Relaxed structures from a DFT study of Rh on Si's site at the perfect screw dislocation in Si (Fd-3m)

They can include metastable forms and reference structures, such as a clean host or a free molecule. Learned potentials proposed many of the starting structures, and made any amorphous part.

The defect in the dipole's cell (RhSi575, net moment 1 μB), relaxed in r2SCAN:
576
Lattice="20.3435 -18.8596 1.9249 19.8426 18.8596 -1.9245 0 0 15.3992" pbc="T T T"
Si 28.893 9.813 -0.948
Si 13.283 8.968 -0.693
Si 26.659 9.071 -0.725
Si 13.279 6.612 -0.626
Si 15.502 9.776 -0.555
Si 24.412 13.009 -0.572
Si 17.765 5.878 -0.459
Si 24.446 5.924 -0.52
Si 19.974 9.039 -0.491
Si 22.196 9.844 -0.53
Si 15.501 12.136 -0.528
Si 22.189 12.203 -0.484
Si 19.984 6.683 -0.445
Si 17.721 12.935 -0.449
Si 17.794 3.523 -0.316
Si 17.699 15.29 -0.322
Si 19.91 16.105 -0.296
Si 19.848 18.457 -0.053
Si 15.736 0.364 -0.026
Si 39.058 0.385 0.001
Si 13.571 -0.452 0.05
Si 5.595 0.442 0.079
Si 28.807 0.52 0.307
Si 34.349 3.375 0.342
Si 24.648 -3.507 0.397
Si 13.504 -2.812 0.361
Si 5.483 2.786 0.357
Si 26.869 -2.699 0.539
Si 11.319 -3.702 0.645
Si 7.716 3.51 0.607
Si 11.307 -6.022 0.722
Rh 32.235 2.478 0.682
Si 7.709 5.885 0.702
Si 29.145 -6.664 0.835
Si 30.023 6.668 0.868
Si 30.021 9.028 0.928
Si 9.056 -6.687 1.047
Si 9.925 6.655 1.048
Si 9.925 9.02 0.967
Si 31.36 -5.891 1.175
Si 27.77 6.003 1.189
Si 12.16 9.767 1.186
Si 25.548 9.849 1.247
Si 31.346 -3.511 1.264
Si 12.205 2.678 1.35
Si 27.765 3.684 1.281
Si 14.41 5.846 1.345
Si 25.545 12.213 1.304
Si 6.763 -2.664 1.379
Si 16.632 6.647 1.44
Si 23.328 6.706 1.414
Si 16.625 9.005 1.386
Si 23.32 9.063 1.378
Si 18.847 9.807 1.432
Si 14.371 12.94 1.371
Si 4.544 -3.487 1.499
Si 33.559 -2.739 1.49
Si 25.578 2.792 1.549
Si 14.426 3.487 1.494
Si 21.108 5.902 1.487
Si 18.838 12.162 1.47
Si 21.056 12.968 1.464
Si 10.286 -0.55 1.604
Si 18.921 2.735 1.642
Si 21.134 3.546 1.622
Si 21.027 15.322 1.6
Si 33.459 -0.357 1.76
Si 25.511 0.432 1.847
Si 23.344 -0.383 1.922
Si 2.195 0.416 1.903
Si 12.405 0.354 1.884
Si 18.991 0.385 1.907
Si 35.703 0.367 1.897
Si 16.784 -0.431 1.957
Si 6.676 -0.339 2.026
Si 19.145 -16.123 2.175
Si 21.359 -15.308 2.199
Si 21.278 -3.544 2.21
Si 16.832 -2.785 2.188
Si 35.589 2.71 2.22
Si 21.342 -12.953 2.33
Si 19.082 -6.711 2.339
Si 21.302 -5.901 2.349
Si 14.62 -3.59 2.292
Si 23.49 -2.727 2.256
Si 4.356 3.574 2.283
Si 16.847 -12.256 2.372
Si 23.562 -12.149 2.406
Si 16.857 -9.886 2.424
Si 23.563 -9.791 2.439
Si 19.083 -9.072 2.381
Si 14.631 -5.945 2.422
Si 14.613 -13.092 2.465
Si 25.79 -6.628 2.513
Si 10.154 -2.774 2.513
Si 12.413 -9.093 2.627
Si 25.783 -8.983 2.576
Si 12.416 -6.743 2.634
Si 28.04 -3.492 2.583
Si 31.11 3.569 2.588
Si 28.027 -5.861 2.7
Si 8.813 2.869 2.654
Si 28.805 0.587 2.831
Si 31.125 5.901 2.757
Si 8.71 0.562 2.93
Si 28.892 9.83 2.91
Si 7.935 -5.867 3.039
Si 11.059 5.851 3.041
Si 32.506 -6.739 3.098
Si 28.903 2.898 3.145
Si 7.946 -3.498 3.155
Si 30.247 -2.762 3.215
Si 11.061 3.484 3.183
Si 13.284 6.637 3.229
Si 26.662 6.718 3.17
Si 13.277 9.001 3.16
Si 26.662 9.075 3.154
Si 24.441 5.931 3.339
Si 15.501 9.791 3.289
Si 22.194 9.837 3.316
Si 15.491 12.153 3.311
Si 24.409 12.998 3.267
Si 34.698 -3.553 3.41
Si 17.759 5.869 3.387
Si 19.979 6.676 3.4
Si 19.972 9.032 3.355
Si 22.188 12.194 3.362
Si 17.715 12.943 3.4
Si 36.92 -2.779 3.538
Si 3.394 -2.718 3.481
Si 15.567 2.698 3.476
Si 17.784 3.512 3.528
Si 24.459 3.576 3.469
Si 17.689 15.299 3.527
Si 22.249 2.767 3.571
Si 19.902 16.109 3.556
Si 26.774 -0.333 3.725
Si 3.24 -0.378 3.817
Si 36.873 -0.426 3.769
Si 15.608 0.355 3.832
Si 22.295 0.415 3.835
Si 32.487 0.399 3.833
Si 39.078 0.387 3.825
Si 19.831 18.46 3.82
Si 13.382 -0.459 3.932
Si 20.105 -0.403 3.861
Si 5.406 0.436 3.897
Si 22.488 -16.094 4.096
Si 17.987 -15.345 4.116
Si 17.952 -3.571 4.127
Si 20.164 -2.756 4.106
Si 30.384 -0.539 4.13
Si 24.637 -3.487 4.243
Si 13.49 -2.804 4.21
Si 5.47 2.795 4.207
Si 34.5 3.486 4.24
Si 17.994 -12.993 4.272
Si 24.684 -12.932 4.333
Si 20.217 -12.184 4.263
Si 20.215 -9.827 4.307
Si 22.438 -9.02 4.349
Si 15.754 -6.73 4.333
Si 22.436 -6.66 4.298
Si 17.972 -5.927 4.258
Si 13.524 -12.25 4.438
Si 15.753 -9.088 4.365
Si 24.659 -5.85 4.393
Si 26.857 -2.662 4.362
Si 32.267 2.719 4.393
Si 26.908 -12.15 4.505
Si 13.536 -9.894 4.504
Si 26.909 -9.795 4.517
Si 11.258 -3.527 4.46
Si 7.656 3.685 4.493
Si 11.266 -5.902 4.559
Si 7.668 6.004 4.567
Si 29.146 -6.683 4.689
Si 29.999 6.689 4.734
Si 29.139 -9.042 4.763
Si 9.929 9.026 4.819
Si 30.011 9.043 4.79
Si 9.049 -6.667 4.907
Si 9.921 6.667 4.893
Si 31.398 -6.016 5.01
Si 31.41 -3.695 5.08
Si 27.793 5.895 5.059
Si 12.158 9.778 5.063
Si 25.53 9.874 5.097
Si 6.773 -2.697 5.199
Si 12.216 2.649 5.228
Si 27.79 3.52 5.17
Si 14.41 5.833 5.192
Si 16.626 9.003 5.228
Si 23.313 9.066 5.23
Si 25.53 12.227 5.159
Si 14.38 12.918 5.238
Si 4.551 -3.504 5.336
Si 14.436 3.47 5.348
Si 21.098 5.906 5.337
Si 16.633 6.642 5.287
Si 23.316 6.709 5.266
Si 18.85 9.805 5.279
Si 18.843 12.162 5.314
Si 21.063 12.97 5.31
Si 33.593 -2.795 5.354
Si 25.568 2.789 5.406
Si 21.039 15.328 5.442
Si 8.691 0.531 5.451
Si 18.91 2.737 5.489
Si 21.121 3.551 5.471
Si 6.572 -0.372 5.73
Si 33.66 -0.435 5.657
Si 18.971 0.384 5.734
Si 25.686 0.443 5.668
Si 16.781 -0.435 5.76
Si 23.462 -0.374 5.766
Si 2.195 0.415 5.8
Si 35.828 0.366 5.754
Si 12.302 0.323 5.879
Si 19.137 -16.123 6.004
Si 21.357 -15.316 6.036
Si 16.826 -2.786 6.028
Si 14.615 -3.595 6.136
Si 21.289 -3.531 6.064
Si 23.505 -2.717 6.115
Si 35.666 2.705 6.091
Si 4.35 3.573 6.135
Si 21.346 -12.96 6.176
Si 16.876 -12.215 6.224
Si 19.096 -9.053 6.233
Si 19.092 -6.696 6.192
Si 21.311 -5.888 6.201
Si 14.655 -13.017 6.323
Si 23.567 -12.157 6.254
Si 16.875 -9.857 6.276
Si 23.562 -9.8 6.287
Si 14.631 -5.95 6.263
Si 25.789 -9.016 6.419
Si 12.408 -6.732 6.436
Si 25.785 -6.653 6.356
Si 28.009 -3.5 6.402
Si 8.82 2.754 6.36
Si 12.406 -9.09 6.45
Si 28.009 -5.867 6.542
Si 10.164 -2.883 6.507
Si 31.114 3.492 6.463
Si 30.363 -0.573 6.65
Si 31.132 5.86 6.576
Si 10.267 -0.577 6.782
Si 28.885 9.829 6.767
Si 7.917 -5.862 6.9
Si 30.257 -2.88 6.923
Si 11.041 5.845 6.884
Si 32.502 -6.727 6.996
Si 7.915 -3.497 7.035
Si 11.029 3.477 7.005
Si 26.646 6.732 6.981
Si 13.284 8.965 7.005
Si 26.653 9.081 6.98
Si 28.912 2.767 7.104
Si 13.279 6.609 7.073
Si 15.505 9.768 7.139
Si 24.412 13.009 7.13
Si 17.765 5.879 7.241
Si 24.435 5.929 7.184
Si 19.974 9.039 7.209
Si 22.196 9.844 7.171
Si 15.506 12.124 7.161
Si 22.188 12.203 7.216
Si 17.723 12.931 7.248
Si 34.707 -3.587 7.277
Si 3.414 -2.721 7.322
Si 15.585 2.707 7.337
Si 24.446 3.574 7.323
Si 19.985 6.683 7.256
Si 36.919 -2.783 7.4
Si 22.237 2.767 7.416
Si 17.797 3.524 7.386
Si 17.704 15.286 7.373
Si 19.914 16.103 7.4
Si 32.4 0.329 7.539
Si 22.289 0.413 7.642
Si 19.855 18.455 7.643
Si 3.372 -0.377 7.674
Si 20.082 -0.403 7.689
Si 26.667 -0.37 7.711
Si 36.874 -0.434 7.666
Si 15.737 0.364 7.674
Si 39.063 0.386 7.699
Si 13.572 -0.452 7.75
Si 5.596 0.44 7.778
Si 22.478 -16.091 7.951
Si 18.034 -15.339 7.975
Si 17.943 -3.565 7.975
Si 20.155 -2.754 7.952
Si 28.786 0.536 7.986
Si 18.009 -12.985 8.12
Si 20.227 -12.18 8.11
Si 22.437 -6.664 8.148
Si 17.965 -5.922 8.107
Si 24.645 -3.505 8.096
Si 13.505 -2.812 8.062
Si 5.48 2.785 8.054
Si 34.525 3.47 8.08
Si 24.686 -12.931 8.191
Si 20.221 -9.825 8.155
Si 15.751 -9.083 8.217
Si 22.442 -9.021 8.197
Si 15.746 -6.725 8.185
Si 24.659 -5.863 8.241
Si 26.866 -2.696 8.237
Si 32.31 2.646 8.223
Si 13.524 -12.23 8.291
Si 11.319 -3.701 8.346
Si 7.713 3.509 8.306
Si 26.902 -12.13 8.402
Si 13.523 -9.866 8.353
Si 26.906 -9.78 8.394
Si 11.307 -6.02 8.423
Si 7.707 5.883 8.401
Si 29.143 -6.672 8.533
Si 29.142 -9.036 8.614
Si 30.016 6.671 8.571
Si 30.023 9.03 8.635
Si 9.923 6.651 8.748
Si 9.923 9.015 8.667
Si 9.052 -6.675 8.756
Si 31.358 -5.904 8.875
Si 27.765 6.006 8.888
Si 12.159 9.758 8.886
Si 31.353 -3.53 8.965
Si 27.755 3.687 8.977
Si 14.41 5.846 9.045
Si 25.547 9.85 8.955
Si 25.544 12.215 9.008
Si 6.763 -2.667 9.081
Si 12.204 2.678 9.05
Si 16.632 6.647 9.14
Si 23.327 6.707 9.122
Si 16.625 9.005 9.086
Si 23.319 9.065 9.082
Si 18.847 9.806 9.132
Si 14.384 12.897 9.073
Si 4.543 -3.487 9.2
Si 33.585 -2.807 9.206
Si 25.572 2.795 9.249
Si 14.426 3.487 9.194
Si 21.108 5.903 9.191
Si 18.838 12.161 9.171
Si 21.056 12.967 9.164
Si 10.286 -0.549 9.304
Si 18.923 2.737 9.348
Si 21.138 3.547 9.334
Si 21.027 15.321 9.3
Si 33.48 -0.463 9.478
Si 25.504 0.435 9.548
Si 23.339 -0.381 9.623
Si 2.2 0.416 9.6
Si 12.405 0.354 9.585
Si 18.992 0.386 9.61
Si 35.704 0.356 9.594
Si 16.785 -0.431 9.658
Si 6.676 -0.34 9.727
Si 19.156 -16.122 9.868
Si 21.366 -15.306 9.895
Si 21.28 -3.54 9.91
Si 16.833 -2.784 9.888
Si 35.663 2.7 9.947
Si 21.345 -12.951 10.029
Si 19.088 -6.701 10.039
Si 21.307 -5.894 10.049
Si 14.621 -3.589 9.992
Si 23.49 -2.724 9.956
Si 4.357 3.574 9.982
Si 16.88 -12.222 10.071
Si 23.563 -12.149 10.105
Si 16.874 -9.863 10.124
Si 23.564 -9.791 10.138
Si 19.096 -9.058 10.081
Si 14.632 -5.944 10.122
Si 14.657 -13.027 10.164
Si 25.789 -6.629 10.212
Si 10.154 -2.773 10.214
Si 12.414 -9.091 10.328
Si 25.783 -8.984 10.275
Si 12.417 -6.743 10.334
Si 28.04 -3.497 10.278
Si 31.167 3.473 10.28
Si 28.026 -5.865 10.398
Si 8.81 2.868 10.353
Si 31.159 5.838 10.414
Si 28.807 0.56 10.504
Si 8.71 0.562 10.63
Si 28.901 9.815 10.622
Si 7.935 -5.867 10.749
Si 11.058 5.85 10.742
Si 32.507 -6.751 10.798
Si 28.923 2.864 10.808
Si 7.946 -3.497 10.86
Si 30.25 -2.776 10.91
Si 11.059 3.484 10.882
Si 13.283 6.636 10.929
Si 26.673 6.71 10.88
Si 13.277 8.999 10.863
Si 26.667 9.069 10.858
Si 24.45 5.929 11.044
Si 15.503 9.784 10.996
Si 22.192 9.838 11.019
Si 15.495 12.141 11.023
Si 24.407 13 10.969
Si 34.724 -3.614 11.109
Si 17.758 5.87 11.09
Si 19.978 6.677 11.103
Si 19.97 9.033 11.057
Si 22.186 12.196 11.064
Si 17.716 12.94 11.102
Si 36.929 -2.791 11.236
Si 3.394 -2.719 11.181
Si 15.566 2.699 11.177
Si 17.783 3.513 11.231
Si 24.486 3.575 11.187
Si 17.692 15.296 11.231
Si 22.267 2.768 11.281
Si 19.904 16.108 11.259
Si 26.775 -0.34 11.417
Si 3.241 -0.378 11.517
Si 36.886 -0.438 11.462
Si 32.511 0.349 11.524
Si 15.607 0.356 11.532
Si 22.299 0.416 11.54
Si 39.088 0.382 11.522
Si 19.831 18.458 11.522
Si 13.382 -0.46 11.632
Si 20.108 -0.401 11.563
Si 5.406 0.436 11.597
Si 22.49 -16.095 11.796
Si 18.034 -15.347 11.829
Si 17.954 -3.569 11.828
Si 20.165 -2.753 11.807
Si 30.389 -0.554 11.814
Si 24.639 -3.487 11.941
Si 13.491 -2.804 11.911
Si 5.469 2.795 11.908
Si 34.534 3.479 11.936
Si 18.006 -12.99 11.974
Si 24.684 -12.932 12.033
Si 20.225 -12.181 11.965
Si 20.22 -9.823 12.007
Si 22.442 -9.018 12.049
Si 15.756 -6.728 12.034
Si 22.438 -6.659 11.998
Si 17.974 -5.925 11.958
Si 13.542 -12.246 12.139
Si 15.757 -9.085 12.066
Si 24.661 -5.85 12.093
Si 26.858 -2.667 12.057
Si 32.324 2.668 12.106
Si 26.907 -12.151 12.205
Si 13.54 -9.892 12.205
Si 26.908 -9.796 12.217
Si 11.259 -3.528 12.16
Si 7.655 3.685 12.193
Si 11.267 -5.903 12.259
Si 7.668 6.004 12.267
Si 29.144 -6.688 12.388
Si 30.046 6.614 12.427
Si 29.137 -9.046 12.462
Si 9.928 9.027 12.519
Si 30.032 8.99 12.486
Si 9.054 -6.676 12.613
Si 9.921 6.668 12.594
Si 31.397 -6.027 12.709
Si 31.409 -3.709 12.776
Si 27.822 5.874 12.758
Si 12.158 9.779 12.764
Si 25.533 9.871 12.797
Si 6.771 -2.695 12.901
Si 12.214 2.649 12.927
Si 27.883 3.502 12.883
Si 14.409 5.833 12.893
Si 16.626 9.002 12.935
Si 23.314 9.065 12.93
Si 25.531 12.225 12.858
Si 14.378 12.921 12.946
Si 4.55 -3.503 13.038
Si 33.609 -2.858 13.033
Si 14.434 3.47 13.048
Si 21.101 5.906 13.037
Si 16.631 6.643 12.991
Si 23.32 6.708 12.967
Si 18.849 9.806 12.981
Si 18.842 12.163 13.017
Si 21.062 12.972 13.012
Si 25.632 2.784 13.115
Si 21.038 15.329 13.146
Si 8.69 0.532 13.152
Si 18.913 2.737 13.189
Si 21.126 3.551 13.173
Si 33.698 -0.518 13.314
Si 6.571 -0.371 13.432
Si 18.971 0.384 13.434
Si 25.705 0.437 13.372
Si 35.838 0.354 13.44
Si 16.781 -0.435 13.46
Si 23.475 -0.372 13.467
Si 2.195 0.414 13.501
Si 12.301 0.324 13.578
Si 19.158 -16.13 13.719
Si 21.371 -15.316 13.745
Si 16.826 -2.786 13.728
Si 14.615 -3.596 13.837
Si 21.293 -3.53 13.764
Si 23.51 -2.716 13.815
Si 35.653 2.689 13.805
Si 4.353 3.574 13.838
Si 21.348 -12.96 13.88
Si 16.881 -12.215 13.924
Si 19.098 -9.052 13.933
Si 19.093 -6.695 13.892
Si 21.313 -5.887 13.901
Si 14.662 -13.022 14.027
Si 23.568 -12.156 13.956
Si 16.877 -9.858 13.977
Si 23.563 -9.799 13.988
Si 14.631 -5.952 13.963
Si 25.791 -9.015 14.12
Si 12.408 -6.735 14.136
Si 25.787 -6.651 14.056
Si 28.012 -3.495 14.099
Si 8.82 2.755 14.061
Si 12.41 -9.094 14.15
Si 28.013 -5.864 14.24
Si 10.164 -2.883 14.206
Si 30.38 -0.565 14.33
Si 31.292 3.396 14.275
Si 31.171 5.798 14.301
Si 10.267 -0.577 14.481
Si 7.918 -5.863 14.599
Si 30.263 -2.874 14.615
Si 11.041 5.847 14.584
Si 32.501 -6.725 14.698
Si 7.916 -3.497 14.735
Si 11.029 3.479 14.705
Si 26.661 6.722 14.675
Si 28.995 2.749 14.864
Si 34.703 -3.579 14.989
Si 3.413 -2.72 15.023
Si 15.583 2.706 15.034
Si 24.468 3.569 15.015
Si 36.918 -2.782 15.102
Si 32.459 0.353 15.11
Si 22.252 2.765 15.111
Si 22.294 0.412 15.34
Si 3.37 -0.376 15.376
Si 20.086 -0.403 15.388
Si 26.686 -0.375 15.415
Si 36.869 -0.433 15.366
Si 22.483 -16.092 15.659
Si 18.025 -15.349 15.679
Si 17.944 -3.565 15.674
Si 20.156 -2.754 15.651
Si 18.002 -12.996 15.824
Si 20.222 -12.185 15.812
Si 22.436 -6.666 15.848
Si 17.965 -5.923 15.807
Si 24.687 -12.93 15.893
Si 20.218 -9.829 15.856
Si 15.752 -9.085 15.917
Si 22.439 -9.023 15.898
Si 15.747 -6.727 15.886
Si 24.659 -5.865 15.941
Si 13.532 -12.23 15.995
Si 26.903 -12.128 16.103
Si 13.526 -9.866 16.054
Si 26.908 -9.776 16.094
Si 29.144 -9.03 16.314
